Computed values

[AuBr3(H2O)](aq), square-planar geometry, singlet state by B3LYP-D4/C-PCM with 12 explicit outer waters => average bond distance r(Au–Br) 2.466 Å, mean Au–O(water) bond distance 2.076 Å, number of H-bonds donated to outer-shell waters 2, number of H-bonds accepted from outer-shell waters 3